Ti3O4 (space group I4/mmm, No. 139)
functional: LDA
density of states N(E) averaged over approximately EF ± 0.4 eV: 0.381 states/eV per atom

Ca5Si2Bi (space group Fmmm, No. 69), neutral calcium-on-bismuth antisite defect, periodic cell with 32 atoms
functional: r²SCAN
density of states N(E) averaged over approximately EF ± 0.4 eV: 0.383 states/eV per atom

TiAl3-type Pd3In (space group I4/mmm), Sb substituting for Pd (site 2 of 2), 4.17% Sb
functional: r²SCAN
remark: doubtful: the average over energy may be far from the value at the Fermi level itself, and can even change the other way
density of states N(E) averaged over approximately EF ± 0.4 eV: 0.416 states/eV per atom

GaRu (space group P4/mmm, No. 123), substitutional indium on the gallium site, 25% In doping, -1.5% biaxial strain in the (001) plane
functional: LDA
density of states N(E) averaged over approximately EF ± 0.4 eV: 0.880 states/eV per atom

Al3NiPt2 (space group R3m, No. 160), neutral vacant platinum site (next to 5 Al and 3 Ni), periodic cell with 24 atoms
functional: HSE06
density of states N(E) averaged over approximately EF ± 0.4 eV: 0.393 states/eV per atom

YLu2AlLa12O4 (space group Pmm2)
functional: r²SCAN+D3(BJ)
density of states N(E) averaged over approximately EF ± 0.4 eV: 0.883 states/eV per atom
YLuLa6O2–LuAlLa6O2 mixing energy (Pmma endmembers as reference): 10.19 meV per atom

Al3Pd3PtSi (space group R3, No. 146), substitutional silver on the platinum site, site fraction 1/4
functional: rMS-RPBEl
density of states N(E) averaged over approximately EF ± 0.4 eV: 0.268 states/eV per atom

PdFe4Nb (space group F-43m, No. 216), neutral iron-on-palladium antisite defect, periodic cell with 24 atoms
functional: HISS
density of states N(E) averaged over approximately EF ± 0.4 eV: 0.513 states/eV per atom
DOS spin polarization near EF: -26.84 %
total magnetic moment per cell: 42.33 μB
maximum local spin moment: 3.505 μB

Mn2Ge (space group P63/mmc), Pt substituting for Mn (11-fold site), 1 in 24
functional: r²SCAN+rVV10
density of states N(E) averaged over approximately EF ± 0.4 eV: 0.538 states/eV per atom
DOS spin polarization near EF: -27.89 %
total magnetic moment per cell: 76.4 μB
maximum local spin moment: 3.660 μB

NaRuO2 (space group Pnnm)
functional: OFR2
density of states N(E) averaged over approximately EF ± 0.4 eV: 0.563 states/eV per atom

Sr3NbAl2O9 (space group P-3m1)
functional: MS-B86bl
density of states N(E) averaged over approximately EF ± 0.4 eV: 0.340 states/eV per atom

Zn4NiY (space group P-6m2, No. 187)
functional: BEEF-vdW
density of states N(E) averaged over approximately EF ± 0.4 eV: 0.542 states/eV per atom

MgY2ScC (space group P4/mmm), neutral C vacancy, 30-atom cell
functional: HSE06
density of states N(E) averaged over approximately EF ± 0.4 eV: 0.583 states/eV per atom

Ir8Ru2Fe (space group Cm, No. 8)
functional: PBEsol
remark: not the ground state
density of states N(E) averaged over approximately EF ± 0.4 eV: 0.970 states/eV per atom
DOS spin polarization near EF: 0.52 %
maximum local spin moment: 2.232 μB
Fe3Ir8–Ru3Ir8 mixing energy (C2/m endmembers as reference): 5.193 meV per atom

Rh3Cr (space group Pm-3m, No. 221), substitutional cadmium on the chromium site, site fraction 1/8
functional: PBEsol
density of states N(E) averaged over approximately EF ± 0.4 eV: 0.996 states/eV per atom
DOS spin polarization near EF: 24.41 %
total magnetic moment per cell: 6.089 μB
maximum local spin moment: 1.762 μB

Ga7PdY2 (space group P4mm, No. 99)
functional: HSE06
density of states N(E) averaged over approximately EF ± 0.4 eV: 0.232 states/eV per atom

Al2NiO4 (space group I4_1/amd, No. 141), substitutional hafnium on the aluminum site, site fraction 1/8
functional: N12
density of states N(E) averaged over approximately EF ± 0.4 eV: 0.327 states/eV per atom
DOS spin polarization near EF: -99.32 %
total magnetic moment per cell: 7 μB
maximum local spin moment: 1.434 μB

Nb5Se4 (space group I4/m), Al substituting for Nb (7-fold site), 1 in 15
functional: HSE06
density of states N(E) averaged over approximately EF ± 0.4 eV: 0.390 states/eV per atom

ordered Hf2.5Zr1.5N (space group C2/c, No. 15)
functional: HSE06
density of states N(E) averaged over approximately EF ± 0.4 eV: 0.681 states/eV per atom

Ni3Si (space group P6_3/mmc, No. 194), substitutional aluminum on the nickel site, site fraction 1/18
functional: HSE06
density of states N(E) averaged over approximately EF ± 0.4 eV: 0.328 states/eV per atom

SrLaGa2 (space group P-1)
functional: r²SCAN
density of states N(E) averaged over approximately EF ± 0.4 eV: 0.710 states/eV per atom

ordered W0.875Mo0.125 (space group Im-3m, No. 229), neutral vacant tungsten site (next to 2 Mo and 6 W), periodic cell with 32 atoms
functional: LDA
density of states N(E) averaged over approximately EF ± 0.4 eV: 0.504 states/eV per atom

AlMg3Ba2 (space group R-3m, No. 166)
functional: PBEsol
density of states N(E) averaged over approximately EF ± 0.4 eV: 0.807 states/eV per atom

CuNi9Si2 (space group P4/mmm, No. 123), neutral vacant copper site, periodic cell with 48 atoms
functional: r²SCAN
density of states N(E) averaged over approximately EF ± 0.4 eV: 0.775 states/eV per atom
DOS spin polarization near EF: -46.68 %
total magnetic moment per cell: 12 μB
maximum local spin moment: 0.672 μB